DFT results

cubic pyrochlore Y2Ge2O7 / DFT-PBE / density 5.747 g/cm³ / mean distance to the nearest neighbour 2.000 Å / lattice constant a 10.02 Å / mean distance from the Y site to its 2 nearest neighbours 2.169 Å